DFT results

| Formula | Symmetry | Functional | Remark | Transport spin polarization for the optimal current direction [%] | Maximal altermagnetic spin-splitting energy [eV] | Mean altermagnetic spin-splitting energy ⟨ΔE⟩ [eV] |
|---|---|---|---|---|---|---|
| GdCuO2 | R-3m | r2SCAN | not an altermagnet | 0.00 | 0.00 | 0.000 |